Mn13Si3 in Pm-3m, neutral Si-on-Mn antisite (site 2 of 4), 32-atom cell by PBEsol+DMFT => largest lasting moment of a d shell in the paramagnet 2.234 μB, largest instantaneous moment of a d shell 2.701 μB
Ba₄SbBiO in I4mm, tetragonal, substitutional Te on the Sb site, 1 in 5 by B1WC (remark: doubtful: the cells may be in different spin or electronic states, so their differences needn't come from the stated change) => theoretical widest gap near the Fermi level 0.818 eV, net spin moment of the cell 1 μB
CoNi3Al4 in Pmmm by HSE => density of states within about 0.4 eV of the Fermi level 0.282 states/eV per atom
HgZnS2 in Pmn21, (110) surface, 10.6 Å film by MS1 => ionization energy 6.00 eV
tetragonal V₂MnO₄ in I4₁/amd, tetragonal, substitutional Co on the vanadium site, 1 in 8 by HSE (remark: not the ground state; doubtful: it includes the strain energy of another functional's geometry) => substitution energy 2.66 eV
GaF3 in R-3c, (10-10) surface, 5.8 Å film by HSE => surface energy 0.67 J/m2
Ba2IrCuS6 in I4/m by HSE => theoretical band gap 1.17 eV
(110) InAgAu surface in I4mm, tetragonal, 15.2 Å film by GGA-PBEsol => theoretical band gap 0.00 eV
CsMgTlCl6 in P312, S substituting for Cl, 1 in 18 by r²SCAN => net spin moment of the cell 1 μB, largest spin moment on one atom 0.731 μB
GaScSi₂O₇ in C2, monoclinic by RPA@r²SCAN => formation energy -3.02 eV/atom
NiCuAl4 in P-3m1, neutral Cu vacancy, 24-atom cell by rVV10 => density of states within about 0.4 eV of the Fermi level 0.405 states/eV per atom
(101̄0) RhKSe₂ surface in P3̄m1, trigonal, 16.5 Å film by HSE => ionization energy 3.76 eV
AlZnPdBa in R3m, rhombohedral, neutral Pd-on-Zn antisite defect, 32-atom cell, from the pure elements by GGA-PBEsol => formation energy -0.47 eV
BaHg2 in Imma, neutral Hg vacancy, 24-atom cell by GGA-PBEsol => density of states within about 0.4 eV of the Fermi level 0.731 states/eV per atom
Bi₄Sb₂SeTe₈ in Cm, monoclinic, 2D sheet, 1 layer by SevenNet-0+D3(BJ) (machine-learned potential) => cleavage energy 0.43 J/m2
MgHf4N5 in I4/m, (110) surface, 10.0 Å film by HSE => work function 2.70 eV
Rb₂K₄SbBi in P6̄m2, hexagonal, substitutional Sr on the Rb site (next to 3 Bi and 6 K), 12.5% Sr by SCAN (remark: doubtful: the moment doesn't fit the electron count, so bands are partly filled on this k-mesh) => net spin moment of the cell 0.750 μB, largest spin moment on one atom 0.044 μB
ordered WS₀.₅Se₁.₅ in P3m1, trigonal by HSE => theoretical widest gap near the Fermi level 1.106 eV, theoretical gap between filled and empty levels 1.106 eV
Al₃Cu₈Ru in P3m1, trigonal, neutral Al-on-Cu antisite defect (site 2 of 8), 36-atom cell by r²SCAN => density of states within about 0.4 eV of the Fermi level 0.371 states/eV per atom
CuRuCaSi₂ in I4̄m2, tetragonal by HSE (remark: doubtful: it includes the strain energy of another functional's geometry) => formation energy -0.52 eV/atom
BaZnO2 in Pnma, (100) surface, 6.0 Å film by HISS+SOC => electron affinity 1.36 eV
sodium tin bromide, substitutional Cl on the Br site (next to 3 Na and 3 Sn) in a sheet, 1 in 12 by HISS+SOC => electron affinity 3.77 eV
Pd₉WMg₂ in P4/mmm, tetragonal, neutral Mg vacancy, 48-atom cell by r²SCAN+SOC => density of states within about 0.4 eV of the Fermi level 0.695 states/eV per atom
HfSb2 in I4/mcm, Zr substituting for Hf, 1 in 8 by r²SCAN => lattice constant a 6.814 Å, lattice constant c 6.189 Å, mean distance from the doped site to its 10 nearest neighbours 3.051 Å, change in volume per atom 0.276 %
Ag5Al2 in R-3m, (0001) surface, 15.8 Å film by r²SCAN => surface energy 0.93 J/m2
SnCuMgS₄ in Imma, orthorhombic, substitutional Bi on the Mg site, 1 in 4 by r²SCAN => density of states within about 0.4 eV of the Fermi level 0.511 states/eV per atom
Cd3S2Te in Fdd2 by r²SCAN-L (remark: doubtful: it includes the strain energy of another functional's geometry) => formation energy -0.68 eV/atom
(112̄0) Ni₂PdCo surface in P3m1, trigonal, 5.1 Å film by EAM (force field) => surface energy 1.87 J/m2
TiSi2C3 in Imm2, (010) surface, 9.6 Å film by HSE => surface energy 2.48 J/m2
InPd₄Y₅ in P4/mmm, tetragonal by MACE-MPA-0 (machine-learned potential) => elastic constant C44 29.77 GPa, Poisson's ratio (Hill average) 0.322, longitudinal speed of sound in a polycrystal 3.967 km/s, transverse speed of sound in a polycrystal 2.034 km/s, elastic Debye temperature 239.0 K
VNbP in P31m, trigonal, substitutional Mo on the vanadium site, 1 in 9 by r²SCAN-L (remark: doubtful: it includes the strain energy of another functional's geometry) => substitution energy 0.54 eV
ordered Hf₀.₇₅Ti₀.₂₅Au in Fmm2, orthorhombic by HSE => net magnetic moment 0.28 μB/atom